Computed values

HSE06 on r2SCAN+rVV10 geometries run on PtSSe (Se-Pt-S from the bottom) on SnS2 bilayer with the SnS2 layer on AbC and the PtSSe layer on BcA sites, stacking listed bottom to top, anions in uppercase, layers strained to a common in-plane lattice constant (remark: not checked against measurements) finished: VB maximum position w.r.t. the vacuum above the slab (at 0.41 of the Γ→K segment) = -6.951 eV, fraction of the VBM state localized on layer 1 from the bottom = 3 %, fraction of the VBM state localized on layer 2 from the bottom = 97 %, conduction band minimum at M relative to the top vacuum level = -5.691 eV, layer-resolved CBM weight (layer 1, numbered bottom to top) = 98 %, layer-resolved CBM weight (layer 2, numbered bottom to top) = 2 %
PBEsol with spin-orbit coupling run on α-In2Se3-type GaInSe3 monolayer ordered Se-Ga-Se-In-Se upward, reversed form (fourfold metal above) on the polar form's lattice, polar form being the one with its fourfold metal below (remark: not checked against measurements) finished: valence band maximum at 0.38 of the way from Γ to M relative to the upper vacuum level = -5.179 eV, energy of the conduction band bottom at the zone centre with the top-side vacuum level set to zero = -4.121 eV
r2SCAN+rVV10 run on a bilayer of H-WSTe (S-W-Te from the bottom) on H-WSTe (Te-W-S from the bottom) in AbA BaB stacking, sites lettered from the bottom, anions in capitals (remark: not checked against measurements) finished: zone-center VBM energy with the top-side vacuum level set to zero = -3.809 eV, fraction of the VBM state localized on layer 1 from the bottom = 50 %, fraction of the VBM state localized on layer 2 from the bottom = 50 %, CBM at 0.56 of Γ→K vs. vacuum (top surface) = -3.133 eV, layer-resolved CBM weight (layer 1, numbered bottom to top) = 50 %, layer-resolved CBM weight (layer 2, numbered bottom to top) = 50 %
rev-vdW-DF2 run on a bilayer of GaSe-type GaInSe2 (Se-In-Ga-Se from the bottom) on GaSe-type GaInSe2 (Se-Ga-In-Se from the bottom) in AbbA CbbC stacking, sites lettered from the bottom, anions in capitals (remark: not checked against measurements) finished: E_VBM − E_vac (top side) = -5.662 eV, vacuum-aligned CBM (top-side vacuum reference) = -4.721 eV
HSE06 on r2SCAN+rVV10 geometries run on SnSSe stacked AbC BaC on a SnSe2 layer, its Se side down and S side up (Se-Sn-S), stacking listed bottom to top, anions in uppercase, layers strained to a common in-plane lattice constant (remark: not checked against measurements) finished: valence band maximum at 0.24 of the way from Γ to M relative to the upper vacuum level = -6.750 eV, fraction of the VBM state localized on layer 1 from the bottom = 96 %, fraction of the VBM state localized on layer 2 from the bottom = 4 %, conduction band minimum at M relative to the top vacuum level = -5.433 eV, layer-resolved CBM weight (layer 1, numbered bottom to top) = 69 %, layer-resolved CBM weight (layer 2, numbered bottom to top) = 31 %
r2SCAN+rVV10 run on antiparallel bilayer of CdI2-type ZnBr2 on SnSe2 with AbC BaC stacking, stacking listed bottom to top, anions in uppercase, layers strained to a common in-plane lattice constant (remark: not checked against measurements) finished: valence band maximum at 0.24 of the way from Γ to M relative to the upper vacuum level = -6.156 eV, fraction of the VBM state localized on layer 1 from the bottom = 100 %, fraction of the VBM state localized on layer 2 from the bottom = 0.00 %, conduction band minimum at M relative to the top vacuum level = -5.112 eV, layer-resolved CBM weight (layer 1, numbered bottom to top) = 99 %, layer-resolved CBM weight (layer 2, numbered bottom to top) = 1 %
LDA run on ZrSSe (S-Zr-Se from the bottom) on PtSe2 bilayer with the PtSe2 layer on AbC and the ZrSSe layer on BcA sites, stacking listed bottom to top, anions in uppercase, layers strained to a common in-plane lattice constant (remark: not checked against measurements) finished: E_VBM − E_vac (top side) = -5.967 eV, vacuum-aligned CBM (top-side vacuum reference) = -5.463 eV
r2SCAN+rVV10 run on bilayer of GaSe-type Ga2SSe (S-Ga-Ga-Se from the bottom) on HfS2 in AbC AccA stacking, stacking listed bottom to top, anions in uppercase, layers strained to a common in-plane lattice constant (remark: not checked against measurements) finished: VB maximum position w.r.t. the vacuum above the slab (at 0.17 of the Γ→K segment) = -6.084 eV, fraction of the VBM state localized on layer 1 from the bottom = 12 %, fraction of the VBM state localized on layer 2 from the bottom = 88 %, conduction band minimum at M relative to the top vacuum level = -4.877 eV, layer-resolved CBM weight (layer 1, numbered bottom to top) = 99 %, layer-resolved CBM weight (layer 2, numbered bottom to top) = 1 %